First-principles data

| compound | space group | system | theory | remark | result |
|---|---|---|---|---|---|
| AlNi | #221 | ruthenium at the aluminum position | r2SCAN | - | relaxation volume V_rel calculated with a supercell of 216 lattice sites 1.6 Å³; nearest defect atom–Ni distance 2.56 Å; Bader charge on the Ru point-defect atom -0.85 e |
| rutile GeO2 | P42/mnm | As on Ge's site next to a vacancy of O, in its lowest form at each charge | DD-r2SCAN | not checked against measurements | relaxation volume in charge state +1 with the Fermi level at the valence band maximum 3.2 Å³; V_rel (q = +1, E_F = CBM) 11.6 Å³; strain derivative of the defect formation energy, dE_f/dε, for biaxial tension in the (001) plane, q = +1, E_F at the VBM -113 meV/%; dE_f/dε (uniaxial stress ∥ [100], tensile ε > 0, q = +1, E_F = E_VBM) -30 meV/% |
| wurtzite AlN | P63mc | Ge on Al's site next to a vacancy of N, in its lowest form at each charge | r2SCAN | not checked against measurements | relaxation volume in charge state +1 with the Fermi level at the valence band maximum 1.2 Å³; V_rel (q = +1, E_F = CBM) 8.0 Å³; strain derivative of the defect formation energy, dE_f/dε, for biaxial tension in the (001) plane, q = +1, E_F at the VBM 62 meV/%; strain derivative of the defect formation energy for uniaxial stress along [100] (tensile strain positive), charge state +1, E_F at the VBM, minimum over defect orientations 0 meV/%; maximum strain derivative of the defect formation energy over orientations, uniaxial tension along [100], charge state +1, Fermi level at the VBM 66 meV/% |
| ZrHfO4 | #7 | hydrogen–aluminum complex (H_i–Al_Zr), chemically ordered alloy, most stable configuration at every charge state | r2SCAN | not checked against measurements | relaxation volume in charge state -2 with the Fermi level at the valence band maximum 1.2 Å³; V_rel (q = -2, E_F = CBM) -2.9 Å³; strain derivative of the defect formation energy, dE_f/dε, for biaxial tension in the (001) plane, q = -2, E_F at the VBM 53 meV/%; dE_f/dε (uniaxial stress ∥ [100], tensile ε > 0, q = -2, E_F = E_VBM) 15 meV/% |